## O₁₆P₅V₂ (P2/c)
HSE06 results
max. abs. magnetic moment per V atom (within atomic spheres): 1.19 Bohr magnetons

## Ag₂Cs₃HO₁₄P₄ (P1̄)
HSE06 results
max. abs. magnetic moment per Ag atom (within atomic spheres): 0.54 Bohr magnetons

## CdF₈IrNa₂ (Cmmm)
HSE06 results
max. abs. magnetic moment per Ir atom (within atomic spheres): 0.54 Bohr magnetons

## wurtzite MnO
HSE06 results
max. abs. magnetic moment per Mn atom (within atomic spheres): 4.03 Bohr magnetons
experiment: MnO (phase not stated): ordered moment = 4.58 μB (for Mn, type-II antiferromagnetic phase)

## BaMnO₈P₂ (C2/m)
HSE06 results
max. abs. magnetic moment per Mn atom (within atomic spheres): 2.56 Bohr magnetons

## CoO₆PoSr₂ (P2₁/c)
HSE06 results
max. abs. magnetic moment per Co atom (within atomic spheres): 2.58 Bohr magnetons

## Br₆LiW (C2/m)
HSE06 results
max. abs. magnetic moment per W atom (within atomic spheres): 0.68 Bohr magnetons

## AsFeO₅Pa (C2/c)
HSE06 results
max. abs. magnetic moment per Fe atom (within atomic spheres): 3.28 Bohr magnetons

## MnNa₂O₈S₂ (C2/c)
HSE06 results
max. abs. magnetic moment per Mn atom (within atomic spheres): 4.29 Bohr magnetons

## Sr3TiTaO7 (Imm2)
HSE06 results
max. abs. magnetic moment per Ti atom (within atomic spheres): 0.43 Bohr magnetons

## Ag3MnCl2F6 (C2/m)
HSE06 results
max. abs. magnetic moment per Mn atom (within atomic spheres): 2.54 Bohr magnetons
max. abs. magnetic moment per Ag atom (within atomic spheres): 0.39 Bohr magnetons
max. abs. magnetic moment per Cl atom (within atomic spheres): 0.12 Bohr magnetons

## Na₄Ni₅O₂₂P₆ (P2₁/c)
HSE06 results
max. abs. magnetic moment per Ni atom (within atomic spheres): 1.74 Bohr magnetons